First-principles data

r2SCAN+rVV10 run on K2NaNpSe4 (space group P2/m, #10) finished: magnitude of the spin contribution to the neptunium magnetic moment in the presence of SOC = 2.42 Bohr magnetons, magnitude of the spin contribution to the selenium magnetic moment in the presence of SOC = 0.12 Bohr magnetons
r2SCAN run on SrCuAtO6 (space group P312) finished: magnitude of the spin contribution to the copper magnetic moment in the presence of SOC = 1.01 Bohr magnetons, magnitude of the spin contribution to the oxygen magnetic moment in the presence of SOC = 0.15 Bohr magnetons
r2SCAN run on Ni2Rh2Ir5 (space group C2/m, #12) finished: magnitude of the spin contribution to the nickel magnetic moment in the presence of SOC = 0.56 Bohr magnetons, magnitude of the spin contribution to the rhodium magnetic moment in the presence of SOC = 0.19 Bohr magnetons
r2SCAN run on Cr2Rh8Pt (space group C2/m, #12) finished: magnitude of the spin contribution to the chromium magnetic moment in the presence of SOC = 2.58 Bohr magnetons
r2SCAN+rVV10 run on UP2Se6 (space group P42/m) finished: magnitude of the spin contribution to the uranium magnetic moment in the presence of SOC = 1.88 Bohr magnetons, total spin mag. moment incl. SO coupling = 1.88 μB per formula unit
r2SCAN run on NiRh6Pt (space group P4/mmm) finished: magnitude of the spin contribution to the nickel magnetic moment in the presence of SOC = 1.04 Bohr magnetons, magnitude of the spin contribution to the platinum magnetic moment in the presence of SOC = 0.21 Bohr magnetons, total spin mag. moment incl. SO coupling = 3.44 μB per formula unit
r2SCAN+U run on brannerite PuTi2O6 finished: magnitude of the spin contribution to the plutonium magnetic moment in the presence of SOC = 3.44 Bohr magnetons, total spin mag. moment incl. SO coupling = 3.86 μB per formula unit
r2SCAN+U run on FeV3Sb2(PO4)6 (space group P1) finished: magnitude of the spin contribution to the iron magnetic moment in the presence of SOC = 3.93 Bohr magnetons, magnitude of the spin contribution to the vanadium magnetic moment in the presence of SOC = 1.53 Bohr magnetons, total spin mag. moment incl. SO coupling = 3.00 μB per formula unit
r2SCAN+U run on KCa2PuO6 (space group R3, #146) finished: magnitude of the spin contribution to the plutonium magnetic moment in the presence of SOC = 1.15 Bohr magnetons, total spin mag. moment incl. SO coupling = 0.97 μB per formula unit
r2SCAN+rVV10 run on Ba2CeUS6 (space group P2_1/c, #14) finished: magnitude of the spin contribution to the cerium magnetic moment in the presence of SOC = 0.90 Bohr magnetons, magnitude of the spin contribution to the uranium magnetic moment in the presence of SOC = 1.11 Bohr magnetons
r2SCAN+rVV10 run on Rb3CeAc2Se6 (space group C2/m) finished: magnitude of the spin contribution to the cerium magnetic moment in the presence of SOC = 1.01 Bohr magnetons, total spin mag. moment incl. SO coupling = 0.99 μB per formula unit
r2SCAN run on MnPdAu2 (space group I-4m2) finished: magnitude of the spin contribution to the manganese magnetic moment in the presence of SOC = 4.27 Bohr magnetons, total spin mag. moment incl. SO coupling = 4.50 μB per formula unit
r2SCAN run on NiPdAu (space group Cmcm, #63) finished: magnitude of the spin contribution to the nickel magnetic moment in the presence of SOC = 0.89 Bohr magnetons, magnitude of the spin contribution to the palladium magnetic moment in the presence of SOC = 0.16 Bohr magnetons, total spin mag. moment incl. SO coupling = 0.98 μB per formula unit
r2SCAN+rVV10 run on CsBeVTe3 (space group P2_1/m, #11) finished: magnitude of the spin contribution to the vanadium magnetic moment in the presence of SOC = 2.08 Bohr magnetons, total spin mag. moment incl. SO coupling = 2.01 μB per formula unit
r2SCAN+rVV10 run on K2CeBiS4 (space group P2/m, #10) finished: magnitude of the spin contribution to the cerium magnetic moment in the presence of SOC = 0.98 Bohr magnetons, total spin mag. moment incl. SO coupling = 0.99 μB per formula unit
r2SCAN+U run on Ba3CrSn2O9 (space group C2/m, #12) finished: magnitude of the spin contribution to the chromium magnetic moment in the presence of SOC = 1.74 Bohr magnetons
r2SCAN+U run on Fr2NiF4 (space group I4/mmm, #139) finished: magnitude of the spin contribution to the nickel magnetic moment in the presence of SOC = 1.73 Bohr magnetons
r2SCAN run on Mn3Te4 (space group C2/m, #12) finished: magnitude of the spin contribution to the manganese magnetic moment in the presence of SOC = 4.27 Bohr magnetons, total spin mag. moment incl. SO coupling = 13.04 μB per formula unit
r2SCAN+rVV10 run on Rb3Pu2HfTe6 (space group C2/m, #12) finished: magnitude of the spin contribution to the plutonium magnetic moment in the presence of SOC = 5.00 Bohr magnetons, magnitude of the spin contribution to the hafnium magnetic moment in the presence of SOC = 0.17 Bohr magnetons, total spin mag. moment incl. SO coupling = 10.69 μB per formula unit
r2SCAN run on Hf4CoSi (space group I422, #97) finished: magnitude of the spin contribution to the cobalt magnetic moment in the presence of SOC = 1.18 Bohr magnetons
r2SCAN run on Mo5NiIr4 (space group P4/mmm, #123) finished: magnitude of the spin contribution to the nickel magnetic moment in the presence of SOC = 0.39 Bohr magnetons, total spin mag. moment incl. SO coupling = 0.56 μB per formula unit
r2SCAN run on Sr4Ce3NpN8 (space group R-3m, #166) finished: magnitude of the spin contribution to the neptunium magnetic moment in the presence of SOC = 2.40 Bohr magnetons, total spin mag. moment incl. SO coupling = 2.82 μB per formula unit
r2SCAN+rVV10 run on Cs2AgPuBr6 (space group Fm-3m, #225) finished: magnitude of the spin contribution to the plutonium magnetic moment in the presence of SOC = 4.63 Bohr magnetons
r2SCAN+U run on Bi2ZnCrO6 (space group P1, #1) finished: magnitude of the spin contribution to the chromium magnetic moment in the presence of SOC = 1.65 Bohr magnetons, total spin mag. moment incl. SO coupling = 1.99 μB per formula unit